Calculated properties

The reaction [C2H5O]* + Hf(NEtMe)4 → NEtMe* + [C2H5O]Hf(NEtMe)3 (Hf(NEtMe)4 = tetrakis(ethylmethylamido)hafnium) at a full inhibitor layer of ethanol (bound by EtOH → C2H5O* + ½ H2; 6.7 per nm²), less one molecule per cell, on bare W(110) (1.48 nm² cell) was studied in rev-vdW-DF2//r2SCAN+rVV10 (remark: not checked against measurements; an inhibitor lifts off the surface, over an unknown barrier; from a constrained structure, not a true saddle; the reference layer relaxed to a lower form), where its transition-state energy (relative to the separated reactants) equals 2.79 eV and its activation barrier (from the adsorbed state) equals 3.51 eV. Within HSE, B_Se in monoclinic As2Se3 (space group P21/c) (on the 4e site with 2 As neighbours at a mean 2.41 Å) is found to have a distance from the B atom to its nearest neighbour, Se (charge +1) of 2.02 Å, a displacement of the B atom from the lattice site (charge +1) of 1.85 Å, a distance from the B atom to its nearest neighbour, Se (charge -1) of 2.01 Å and a displacement of the B atom from the lattice site (charge -1) of 2.02 Å. Within DD-PBE0, interstitial hydrogen in amorphous indium gallium zinc oxide (In:Ga:Zn = 5:1:6) (162-atom sample no. 4, Fermi level at the conduction band minimum, against ½H2) (remark: a learned potential made the glass; not checked against measurements) is found to have a formation energy at the most stable site (charge +1) of -0.66 eV, a formation energy at the most stable site (charge -1, counting only the hydride at -1) of 0.69 eV and a formation energy at the most stable site (charge -1, as a hydroxyl beside two trapped electrons) of 0.09 eV. Within r²SCAN, an ordered alloy with Cd on 1 of 8 Al sites in AlN (space group P63mc) (wurtzite structure, neutral Al7CdN8 cell of symmetry P3m1, in tension along [0001], other stresses relaxed) is found to have a magnetic moment (per 16-atom cell, at 0% tensile strain) of 1 μB, a magnetic moment (per 16-atom cell, at 1% tensile strain) of 1 μB, a magnetic moment (per 16-atom cell, at 2.5% tensile strain) of 1 μB, a magnetic moment (per 16-atom cell, at 5% tensile strain) of 1 μB, a magnetic moment (per 16-atom cell, at 7.5% tensile strain) of 1 μB and a magnetic moment (per 16-atom cell, at 10% tensile strain) of 1 μB. The (111) surface of NiSi2 (space group Fm-3m) (fluorite-type structure, 15.5 Å slab, relaxed in the 1×1 cell, cut between atomic planes 1.55 Å apart, with Si outermost on both sides, for the outermost Si atom) was studied in r²SCAN, where its outward displacement from the bulk site equals -0.10 Å, its lateral displacement from the bulk site equals 0.00 Å, its Bader charge equals 0.38 e and its shortest Si-Ni distance equals 2.31 Å. tetragonal SrRh2Ge2 (space group I4/mmm) (r2SCAN structure) was studied in HSE, where its product ρλ of resistivity and mean free path (constant mean free path, along a) equals 26.8 ×10⁻¹⁶ Ω m², its product ρλ of resistivity and mean free path (constant mean free path, along c) equals 16.5 ×10⁻¹⁶ Ω m² and its product ρλ of resistivity and mean free path (constant mean free path, from the conductivity's mean over directions) equals 22.2 ×10⁻¹⁶ Ω m². The reaction SnH3* + H* → SnH2* + H2(g) (elimination from an adsorbed fragment; the group's H leaves with the other site's H) at neighbouring atoms of two dimers in one row (Ge-SnH3 and Ge-H) on otherwise H-covered Si(001)-2×1 (2.36 nm² cell) was studied in HSE06-D3(BJ)//r2SCAN+rVV10 (remark: not checked against measurements; its electronic state is in doubt; the path's product lies well above the lowest), where its reaction energy (to the adsorbed products, before desorption) equals 1.73 eV and its desorption energy of the gaseous product equals 0.06 eV. Zr-doped rocksalt GaN with Zr on 18.8% of cation sites and charge-compensating cation vacancies on 6.25% (stress-free, one quasi-random Ga36Zr9N48 cell) was studied in r2SCAN+rVV10, where its volume per cation site equals 20.17 Å³. HfO2:La,Ce (P21/c monoclinic), La on 6.25% and Ce on 3.12% of cation sites, compensating vacancies on 1.56% of O sites (stress-free, one quasi-random Hf29La2CeO63 cell) was studied in r2SCAN+rVV10, where its monoclinic angle equals 98.2 degrees and its volume per cation site equals 34.99 Å³. Within r2SCAN (VASP), Al replacing Sc at the coherent twin interface with (111) twin plane in cubic Al3Sc (space group Pm-3m) (a mirror twin) (remark: not checked against measurements) is found to have a segregation energy (on the site nearest the fault plane, negative if bound) of -0.156 eV and a change in the fault energy per 1% of sites (of the Sc sites, estimated for a dilute random solution) of -2.6 mJ/m². Within binary-encounter-Bethe (BEB) theory on Hartree-Fock orbitals with an ωB97M-V threshold, gaseous B(iPr)Cl2 (name: dichloro(isopropyl)borane) (remark: not checked against measurements) is found to have a total electron-impact ionization cross section at 12 eV of 0.131 Å², a total electron-impact ionization cross section at 15 eV of 1.33 Å², a total electron-impact ionization cross section at 20 eV of 4.88 Å², a total electron-impact ionization cross section at 30 eV of 10.1 Å², a total electron-impact ionization cross section at 50 eV of 14.5 Å² and a total electron-impact ionization cross section at 70 eV of 15.5 Å². the reaction cyclo[CH(SiCl)CHCHCHCH]* → cyclo[CH(Si)CHCHCHCH]* + Cl* on Si/Ti-terminated C54-TiSi2(131) (axes a < b < c) was studied in rev-vdW-DF2 (remark: the barrier may be too low, as DFT didn't follow the whole path), where its Cl-Si distance in the transition state (breaking bond) equals 2.77 Å, its magnitude of the transition state's imaginary frequency (rigid slab) equals 53 cm-1, its net Bader charge on the adsorbate in the transition state equals -1.38 e and its zero-point correction to the forward barrier equals -0.02 eV. An In atom (with a share of the trapped electrons; neighbours O at 2.14, 2.18, 2.18 and 2.59 Å; nearest metal Zn at 2.64 Å; 2.88 Å from the defect) at an O vacancy holding one H (charge -1; as H on metal; the missing O was bonded to 1 Ga and 2 Zn; nearest metals Ga at 1.8 Å, Zn at 2.1 Å, Zn at 2.6 Å, In at 2.9 Å and Ga at 3.1 Å) in a-InGaZnO4 at a low density of 5.53 g/cm³ was studied in r²SCAN (remark: not checked against measurements; a learned potential made the glass; the structure isn't a minimum in HSE06; it may ionize in a larger cell; metals trap two of the electrons, and in HSE06 such forms are almost never as stable as charge +1; includes a lasting rearrangement of the glass; without the cell's charged background, about 0.2 eV higher per unit of positive charge; with the core hole its sign may differ), where its initial-state In 1s binding-energy shift (relative to its element's mean in the defect-free film) equals -0.06 eV and its initial-state In 1s binding-energy shift (relative to the same atom without the defect) equals 0.03 eV. H on O's site in monoclinic ZrO2 (space group P21/c) (threefold O site, charge +1) was studied in r²SCAN, where its displacement of H from the lattice site equals 0.06 Å. Within r2SCAN+rVV10, interstitial C at the coincidence interface of Al3Sc(111) with two sheets of graphene (one solute atom per 0.87 nm², matched at 3:16 surface cells, rotated by 30°, graphene strained by 1.8% and 1.8%) (remark: the same calculation in r2SCAN missed its lab check; an idealized interface, with no sites tried inside the graphene; may not be fully relaxed) is found to have a Rice-Wang change in the work of separation per solute atom (negative if embrittling) (solute on the Al3Sc fracture surface) of 0.01 eV and a change in the work of separation per area (solute on the Al3Sc fracture surface) of 0.00 J/m². the reaction Mo((CH3)3CN)2(N(CH3)2)2* → Mo((CH3)3CN)2(CH3NCH2)(N(CH3)2)* + H* on Mo(110) precovered with 2.3 (CH3)3CN per nm² (1.75 nm² cell) was studied in harmonic transition-state theory on rev-vdW-DF2 (remark: this method missed its lab check on clean surfaces' barriers; may be too fast, as any rise to the separated fragments isn't counted), where its log10 of the forward rate constant in s⁻¹ (200 °C) equals 9.2, its log10 of the forward rate constant in s⁻¹ (300 °C) equals 9.8, its log10 of the forward rate constant in s⁻¹ (400 °C) equals 10.2 and its log10 of the reaction probability per collision from the gas (300 °C, if the layer doesn't block it) equals -0.5.